Relaxed structures from a DFT study of SiH2Cl2 adsorbed on bare tetragonal SrTiO3(001), SrO-ended

They can include metastable forms and reference structures, such as a clean host or a free molecule. Learned potentials proposed many of the starting structures, and made any amorphous part.

A slab (Cl2H2O56SiSr24Ti16), relaxed in r2SCAN+rVV10 with the first 40 atoms held:
101
Lattice="11.0046 0 0 0 11.0046 0 0 0 29" pbc="T T F"
O 5.495 0.001 5
O 10.998 0.001 5
O 2.754 2.752 5
O 8.257 2.752 5
O 5.495 5.503 5
O 10.998 5.503 5
O 2.754 8.255 5
O 8.257 8.255 5
Sr 2.751 0.003 5.193
Sr 8.253 0.003 5.193
Sr 5.499 2.754 5.193
Sr 11.001 2.754 5.193
Sr 2.751 5.505 5.193
Sr 8.253 5.505 5.193
Sr 5.499 8.256 5.193
Sr 11.001 8.256 5.193
Ti 5.501 0.002 6.918
Ti 11.003 0.002 6.918
Ti 2.749 2.753 6.918
Ti 8.252 2.753 6.918
Ti 5.501 5.505 6.918
Ti 11.003 5.505 6.918
Ti 2.749 8.256 6.918
Ti 8.252 8.256 6.918
O 4.061 1.313 6.957
O 9.564 1.313 6.957
O 1.31 1.441 6.95
O 6.812 1.441 6.95
O 4.188 4.064 6.958
O 9.69 4.064 6.958
O 1.437 4.192 6.951
O 6.939 4.192 6.951
O 4.061 6.816 6.957
O 9.564 6.816 6.957
O 1.31 6.943 6.95
O 6.812 6.943 6.95
O 4.188 9.567 6.958
O 9.69 9.567 6.958
O 1.437 9.694 6.951
O 6.939 9.694 6.951
O 0.003 0.002 8.908
Sr 2.746 0.014 8.921
O 5.505 0.002 8.875
Sr 0.005 2.679 8.934
Sr 5.498 2.749 8.925
O 2.699 2.797 8.928
O 8.292 2.8 8.909
Sr 2.824 5.507 8.933
O 5.504 5.505 8.909
Sr 8.178 5.5 8.934
O 2.699 8.205 8.911
O 8.291 8.21 8.926
Sr 5.502 8.258 8.925
Sr 10.996 8.329 8.934
Sr 8.254 10.994 8.921
O 0.006 5.503 8.989
O 6.939 1.288 10.764
O 4.191 1.457 10.844
Ti 11.004 5.504 10.797
O 6.808 9.549 10.848
O 4.06 9.719 10.757
Ti 5.5 0.001 10.866
Ti 11.002 0.001 10.945
O 1.441 1.313 10.887
O 9.706 1.451 10.872
Ti 8.237 2.736 10.924
O 6.806 4.063 10.869
O 4.046 4.208 10.887
Ti 5.5 5.503 10.94
O 6.955 6.799 10.892
O 4.194 6.944 10.867
Ti 2.763 8.27 10.927
O 1.294 9.556 10.879
O 9.559 9.695 10.879
Ti 2.743 2.759 10.962
O 1.271 4.088 11.044
O 9.729 6.92 11.03
Ti 8.256 8.248 10.959
O 9.58 4.218 11.057
O 1.421 6.789 11.069
Sr 2.798 0.003 12.656
Sr 5.501 2.717 12.663
Sr 5.501 8.288 12.663
Sr 8.205 11.003 12.655
O 5.498 0.001 12.78
O 10.996 0.002 12.834
O 8.086 2.581 12.759
O 2.806 2.712 12.843
Sr 10.952 2.685 12.752
Sr 2.82 5.524 12.757
O 5.498 5.503 12.836
Sr 8.185 5.478 12.756
Sr 0.038 8.318 12.753
O 8.206 8.296 12.842
O 2.925 8.43 12.76
O 10.983 5.51 13.326
Si 11 5.498 14.947
Cl 9.385 3.827 15.185
Cl 1.618 7.169 15.173
H 0.949 4.582 15.614
H 10.068 6.404 15.655

A slab (Cl2H2O56SiSr24Ti16), relaxed in r2SCAN+rVV10 with the first 40 atoms held:
101
Lattice="11.0046 0 0 0 11.0046 0 0 0 29" pbc="T T F"
O 5.495 0.001 5
O 10.998 0.001 5
O 2.754 2.752 5
O 8.257 2.752 5
O 5.495 5.503 5
O 10.998 5.503 5
O 2.754 8.255 5
O 8.257 8.255 5
Sr 2.751 0.003 5.193
Sr 8.253 0.003 5.193
Sr 5.499 2.754 5.193
Sr 11.001 2.754 5.193
Sr 2.751 5.505 5.193
Sr 8.253 5.505 5.193
Sr 5.499 8.256 5.193
Sr 11.001 8.256 5.193
Ti 5.501 0.002 6.918
Ti 11.003 0.002 6.918
Ti 2.749 2.753 6.918
Ti 8.252 2.753 6.918
Ti 5.501 5.505 6.918
Ti 11.003 5.505 6.918
Ti 2.749 8.256 6.918
Ti 8.252 8.256 6.918
O 4.061 1.313 6.957
O 9.564 1.313 6.957
O 1.31 1.441 6.95
O 6.812 1.441 6.95
O 4.188 4.064 6.958
O 9.69 4.064 6.958
O 1.437 4.192 6.951
O 6.939 4.192 6.951
O 4.061 6.816 6.957
O 9.564 6.816 6.957
O 1.31 6.943 6.95
O 6.812 6.943 6.95
O 4.188 9.567 6.958
O 9.69 9.567 6.958
O 1.437 9.694 6.951
O 6.939 9.694 6.951
O 0 0.001 8.909
Sr 2.674 0.003 8.937
Sr 8.342 0.006 8.932
O 2.781 2.72 8.92
O 8.219 2.713 8.913
Sr 0.004 2.758 8.925
Sr 5.497 2.834 8.931
Sr 2.751 5.493 8.922
O 5.494 5.506 8.905
Sr 8.26 5.514 8.929
O 10.985 5.474 8.878
Sr 5.504 8.184 8.928
Sr 0.002 8.26 8.931
O 2.805 8.318 8.915
O 8.195 8.323 8.931
O 5.497 10.944 8.983
O 1.427 6.795 10.737
Ti 5.504 0.012 10.782
O 1.319 4.058 10.848
O 9.574 4.182 10.83
O 9.683 6.939 10.82
O 1.444 1.312 10.89
O 9.688 1.43 10.871
Ti 8.27 2.769 10.921
O 6.832 4.087 10.858
O 4.077 4.187 10.881
Ti 0.013 5.521 10.87
Ti 5.503 5.534 10.927
O 6.931 6.838 10.853
O 4.194 6.951 10.886
Ti 2.747 8.257 10.948
O 1.319 9.58 10.862
O 9.566 9.695 10.904
Ti 0.028 0.001 10.952
O 6.905 1.302 10.979
O 4.211 1.411 10.976
Ti 2.752 2.746 10.954
Ti 8.249 8.265 10.968
O 6.79 9.627 11.134
O 4.101 9.718 11.146
Sr 8.291 5.507 12.649
Sr 8.351 0.053 12.704
Sr 0.003 2.788 12.65
Sr 5.525 2.886 12.662
Sr 2.701 5.512 12.661
O 2.515 8.059 12.747
Sr 10.993 8.219 12.676
O 0.007 0.015 12.841
O 2.705 2.793 12.836
O 8.321 2.803 12.806
O 0.007 5.514 12.782
O 5.529 5.517 12.821
O 8.325 8.13 12.833
Sr 5.494 8.162 12.825
Sr 2.747 10.976 12.847
O 5.442 0.414 13.421
Si 5.733 0.661 14.977
H 6.335 2.049 15.05
Cl 4.064 9.197 15.113
Cl 7.378 10.518 15.615
H 4.691 0.672 16.012
